DFT results

compound; case; method; remark; unfolded spectral weight at the Fermi level [%]; relative Al weight in the band's Fermi-surface states [%]; pre-doping band weight on the replaced atom at E_F [%]
4H-SiC (P63mc) with Al on 6.25% of the Si sites (3.0×10²¹ cm⁻³); periodic array of neutral dopants, site beside 4 C (hexagonal), at the undoped r2SCAN lattice, site symmetry 3m, no spin-orbit coupling; TASK on r2SCAN geometries; "not checked against measurements; another form is close in energy, and other methods may prefer it"; 68; 6.8; 1.7